Computed values

Calculations on the reaction Hf(dmae)* + Hdmae(g) → Hf(dmae)2* + H* (on O) (dmae = 2-dimethylaminoethoxide) at a top Hf atom (originally bonded to 6 O) on bare monoclinic HfO2(-111) (1.31 nm² cell) with RPBE//r2SCAN+rVV10 (remark: not checked against measurements; a state may be metastable; crowded by its periodic images) yield a ΔE$_{uptake}$ of the ligand of -0.11 eV.
With rev-vdW-DF2//r2SCAN+rVV10, we obtain for the reaction LaCl3(NH3)* + NH3(g) → LaCl3(NH3)2* at a top La atom (originally bonded to 6 O) on bare hexagonal La2O3(0001) (1.20 nm² cell) (remark: not checked against measurements; a state may be metastable) a ΔE$_{uptake}$ of the ligand of -0.34 eV.
With HSE06-D3(BJ)//r2SCAN+rVV10, we obtain for the reaction Al(Me2amd)2* + F* + H(Me2amd)(g) → Al(Me2amd)3* + HF(g) (Me2amd = N,N'-dimethylacetamidinate) at a top Al atom (originally bonded to 6 F) on α-AlF$_{3}$(01$\bar{1}$2), six-coordinated site (simulation cell with a 1.92 nm² cross-section parallel to the surface) (remark: not checked against measurements; a state may be metastable) a ΔE$_{uptake}$ of the ligand of 1.22 eV.
Calculations on the reaction Hf(C2H5)3* + F* + Zn(C2H5)2(g) → Hf(C2H5)4* + ZnF(C2H5)(g) at a top Hf atom (originally bonded to 6 F) on amorphous HfOF2 (1.39 nm² cell) with ωB97M-V//r2SCAN+rVV10 (remark: not checked against measurements; one site of one small amorphous model) yield a ΔE$_{uptake}$ of the ligand of 1.70 eV.
With RPBE//r2SCAN+rVV10, we obtain for the reaction Ga* + F* + Htfac(g) → Ga(tfac)* + HF(g) (tfac = trifluoroacetylacetonate) at a top Ga atom (originally bonded to 5 F) on GaF$_{3}$(01$\bar{1}$2) slab at its fivefold-coordinated site (simulation cell with a 2.01 nm² cross-section parallel to the surface) (remark: not checked against measurements) a ΔE$_{uptake}$ of the ligand of 0.42 eV.
Calculations on the reaction CoCl2(PMe3)* + PMe3(g) → CoCl2(PMe3)2* at a top Co atom (originally bonded to 5 O) on bare CoO(100) surface (simulation cell with a 1.42 nm² cross-section parallel to the surface) with rev-vdW-DF2//r2SCAN+rVV10 (remark: not checked against measurements; includes a rearrangement of the surface; its electronic state is in doubt) yield a ΔE$_{uptake}$ of the ligand of -0.78 eV.
Calculations on the reaction Zr(OH)3* + F* + H2O(g) → Zr(OH)4* + HF(g) at the added Zr atom (originally bonded to 6 F) on β-ZrF$_{4}$(100) + 1 ZrF$_{4}$ unit (simulation cell with a 1.54 nm² cross-section parallel to the surface) with RPBE//r2SCAN+rVV10 (remark: not checked against measurements) yield a ΔE$_{uptake}$ of the ligand of 0.52 eV.
Calculations on the reaction Cr(acac)2* + F* + Hacac(g) → Cr(acac)3* + HF(g) at a top Cr atom (originally bonded to 5 F) on CrF$_{3}$(01$\bar{1}$2) slab at its fivefold-coordinated site (simulation cell with a 1.27 nm² cross-section parallel to the surface) with r2SCAN+rVV10 (remark: not checked against measurements; a state may be metastable; crowded by its periodic images) yield a ΔE$_{uptake}$ of the ligand of 2.09 eV.
Calculations on the reaction Y(HCOO)2* + F* + HCOOH(g) → Y(HCOO)3* + HF(g) at a top Y atom (originally bonded to 8 F) on YF$_{3}$ (010) (simulation cell with a 1.66 nm² cross-section parallel to the surface) with rev-vdW-DF2//r2SCAN+rVV10 (remark: not checked against measurements; a state may be metastable) yield a ΔE$_{uptake}$ of the ligand of -0.02 eV.
With r2SCAN+rVV10, we obtain for the reaction Sn* + F* + HI(g) → SnI* + HF(g) at a top Sn atom (originally bonded to 5 O and 1 F) on fluorinated rutile SnO$_{2}$(110) slab with 9.3 surface F per nm² (simulation cell with a 1.29 nm² cross-section parallel to the surface) (remark: not checked against measurements; sensitive to the slab's thickness) a ΔE$_{uptake}$ of the ligand of -0.44 eV.
Calculations on the reaction Li* + DME(g) → Li(DME)* (DME = 1,2-dimethoxyethane) at a top Li atom (originally bonded to 5 F) on LiF (100) (simulation cell with a 1.18 nm² cross-section parallel to the surface) with RPBE//r2SCAN+rVV10 (remark: not checked against measurements) yield a ΔE$_{uptake}$ of the ligand of 0.26 eV.
With ωB97M-V//r2SCAN+rVV10, we obtain for the reaction Ba(Me2amd)* + F* + H(Me2amd)(g) → Ba(Me2amd)2* + HF(g) (Me2amd = N,N'-dimethylacetamidinate) at a top Ba atom (originally bonded to 7 F) on BaF$_{2}$ (111) (simulation cell with a 1.48 nm² cross-section parallel to the surface) (remark: not checked against measurements) a ΔE$_{uptake}$ of the ligand of 1.13 eV.
With RPBE//r2SCAN+rVV10, we obtain for the reaction Mg(PF3)* + PF3(g) → Mg(PF3)2* at a top Mg atom (originally bonded to 5 Cl) on MgCl2(10-14) (1.56 nm² cell) (remark: not checked against measurements; a state may be metastable) a ΔE$_{uptake}$ of the ligand of 0.69 eV.
Calculations on the reaction Ti* + Hacnac(g) → Ti(acnac)* + H* (on O) (acnac = 4-iminopent-2-en-2-olate) at a top Ti atom (originally bonded to 5 O) on bare anatase TiO2(101) (1.55 nm² cell) with rev-vdW-DF2//r2SCAN+rVV10 (remark: not checked against measurements; a state may be metastable) yield a ΔE$_{uptake}$ of the ligand of -1.12 eV.
With ωB97M-V//r2SCAN+rVV10, we obtain for the reaction CdCl* + F* + SiCl4(g) → CdCl2* + SiFCl3(g) at a top Cd atom (originally bonded to 7 F) on CdF2(111) (1.50 nm² cell) (remark: not checked against measurements) a ΔE$_{uptake}$ of the ligand of -1.24 eV.
With r2SCAN+rVV10, we obtain for the reaction Hf(OH)2* + Cl* + H2O(g) → Hf(OH)3* + HCl(g) at a top Hf atom (originally bonded to 4 O and 3 Cl) on chlorinated monoclinic HfO2(-111), with 9.2 Cl per nm² (1.31 nm² cell) (remark: not checked against measurements; a state may be metastable; includes the strain of a crowded layer; may include a rearrangement of the surface) a ΔE$_{uptake}$ of the ligand of -0.09 eV.
With rev-vdW-DF2//r2SCAN+rVV10, we obtain for the reaction InI2* + F* + HI(g) → InI3* + HF(g) at a top In atom (originally bonded to 3 O and 3 F) on fluorinated bixbyite In$_{2}$O$_{3}$(111), F areal density 3.4 × 10¹⁴ cm⁻² (simulation cell with a 1.78 nm² cross-section parallel to the surface) (remark: not checked against measurements; a state may be metastable) a ΔE$_{uptake}$ of the ligand of -0.33 eV.
Calculations on the reaction Hf(NH2)* + F* + NH3(g) → Hf(NH2)2* + HF(g) at a top Hf atom (originally bonded to 6 F) on HfF4(100) (1.52 nm² cell) with ωB97M-V//r2SCAN+rVV10 (remark: not checked against measurements) yield a ΔE$_{uptake}$ of the ligand of 0.86 eV.
Calculations on the reaction Sn* + CH3CN(g) → Sn(CH3CN)* at a top Sn atom (originally bonded to 6 F) on SnF$_{4}$ (001) (simulation cell with a 1.65 nm² cross-section parallel to the surface) with HSE06-D3(BJ)//r2SCAN+rVV10 (remark: not checked against measurements) yield a ΔE$_{uptake}$ of the ligand of -0.81 eV.
With ωB97M-V//r2SCAN+rVV10, we obtain for the reaction Sr* + F* + CH3COOH(g) → Sr(CH3COO)* + HF(g) at a top Sr atom (originally bonded to 7 F) on SrF2(111) (1.29 nm² cell) (remark: not checked against measurements) a ΔE$_{uptake}$ of the ligand of 0.18 eV.
Calculations on the reaction PbCl* + F* + SiCl4(g) → PbCl2* + SiFCl3(g) at a top Pb atom (originally bonded to 7 F) on beta-PbF$_{2}$ (111) (simulation cell with a 1.35 nm² cross-section parallel to the surface) with r2SCAN+rVV10 (remark: not checked against measurements; may include a rearrangement of the surface) yield a ΔE$_{uptake}$ of the ligand of -0.83 eV.
Calculations on the reaction Hf(C2H5)3* + F* + C2H6(g) → Hf(C2H5)4* + HF(g) at a top Hf atom (originally bonded to 6 F) on non-crystalline HfF$_{4}$ (simulation cell with a 1.39 nm² cross-section parallel to the surface) with rev-vdW-DF2//r2SCAN+rVV10 (remark: not checked against measurements; one site of one small amorphous model) yield a ΔE$_{uptake}$ of the ligand of 3.36 eV.
With HSE06-D3(BJ)//r2SCAN+rVV10, we obtain for the reaction MgCl2(CH3CN)* + CH3CN(g) → MgCl2(CH3CN)2* at a top Mg atom (originally bonded to 5 O) on bare MgO(100) surface (simulation cell with a 1.41 nm² cross-section parallel to the surface) (remark: not checked against measurements; a state may be metastable) a ΔE$_{uptake}$ of the ligand of -0.73 eV.
With ωB97M-V//r2SCAN+rVV10, we obtain for the reaction Mn* + Cl* + HI(g) → MnI* + HCl(g) at a top Mn atom (originally bonded to 5 Cl) on MnCl2(10-14) (1.58 nm² cell) (remark: not checked against measurements) a ΔE$_{uptake}$ of the ligand of -0.10 eV.
With rev-vdW-DF2//r2SCAN+rVV10, we obtain for the reaction Pd(THF)* + THF(g) → Pd(THF)2* at a top Pd atom (originally bonded to 4 Cl) on α-PdCl$_{2}$(110) (simulation cell with a 1.55 nm² cross-section parallel to the surface) (remark: not checked against measurements; a state may be metastable) a ΔE$_{uptake}$ of the ligand of -0.60 eV.
With HSE06-D3(BJ)//r2SCAN+rVV10, we obtain for the reaction GaCl3(CH3CN)* + CH3CN(g) → GaCl3(CH3CN)2* at a top Ga atom (originally bonded to 3 O) on bare β-Ga2O3(010) (1.37 nm² cell) (remark: not checked against measurements; a state may be metastable; the surface is metastable, as it has a lower form) a ΔE$_{uptake}$ of the ligand of -0.57 eV.
Calculations on the reaction Cu* + Cl* + CH4(g) → Cu(CH3)* + HCl(g) at a top Cu atom (originally bonded to 3 Cl) on CuCl(110) (1.60 nm² cell) with RPBE//r2SCAN+rVV10 (remark: not checked against measurements; the whole slab distorted, so it may not be the real surface) yield a ΔE$_{uptake}$ of the ligand of 1.76 eV.
Calculations on the reaction Sc(OiPr)* + F* + iPrOH(g) → Sc(OiPr)2* + HF(g) at a top Sc atom (originally bonded to 5 F) on ScF$_{3}$(100) slab at its fivefold-coordinated site (simulation cell with a 1.62 nm² cross-section parallel to the surface) with RPBE//r2SCAN+rVV10 (remark: not checked against measurements; a state may be metastable; includes a rearrangement of the surface) yield a ΔE$_{uptake}$ of the ligand of 1.26 eV.
Calculations on the reaction CuCl2(NH3)* + NH3(g) → CuCl2(NH3)2* at a top Cu atom (originally bonded to 3 O) on bare CuO(111) surface (simulation cell with a 1.39 nm² cross-section parallel to the surface) with HSE06-D3(BJ)//r2SCAN+rVV10 (remark: not checked against measurements; a state may be metastable; an electron also moves, which the equation doesn't show; another spin state is close in energy; r2SCAN+rVV10 distorts this crystal's cell) yield a ΔE$_{uptake}$ of the ligand of -0.81 eV.
With HSE06-D3(BJ)//r2SCAN+rVV10, we obtain for the reaction Al* + F* + CH3SH(g) → Al(SCH3)* + HF(g) at a top Al atom (originally bonded to 3 F and 3 O) on fluorinated α-Al$_{2}$O$_{3}$(0001) with 10.2 F/nm² (after surface restructuring, in a cell of 1.37 nm²) (remark: not checked against measurements; the surface has many rebuilt forms, and lower ones may exist) a ΔE$_{uptake}$ of the ligand of -0.26 eV.
Calculations on the reaction CaI* + F* + HI(g) → CaI2* + HF(g) at a top Ca atom (originally bonded to 7 F) on CaF$_{2}$ (111) (simulation cell with a 1.52 nm² cross-section parallel to the surface) with rev-vdW-DF2//r2SCAN+rVV10 (remark: not checked against measurements; a state may be metastable) yield a ΔE$_{uptake}$ of the ligand of 0.14 eV.